- Cl-terminated Si0.5Ge0.5(100)-(2×1) (one Cl per dimer atom) after adsorption of 1.6 O atoms/nm², reaction 1/2 O2(g) → O(surface), 1.23 nm² surface cell: HSE06//r2SCAN+rVV10 (remark: r2SCAN+rVV10 missed its lab check on metals; a rebuilt layer, which a real surface needn't reach; one random arrangement of the alloy) cumulative average reaction energy up to this coverage, starting from zero -3.49 eV, mean differential reaction energy over the coverage step from 0.8 per nm² to this coverage -3.51 eV
- RhGe [Pnma], r2SCAN structure, axes b < a < c: r2SCAN + Boltzmann transport with a constant mean free path (remark: this method missed its lab check; so anisotropic that a polycrystal's value can lie far from the mean) effective carrier density derived from the magnitude of the averaged Hall coefficient at 295 K 2.62 ×10²² cm⁻³, Hall mobility μH at 295 K per nanometer of mean free path 1.70 cm²/Vs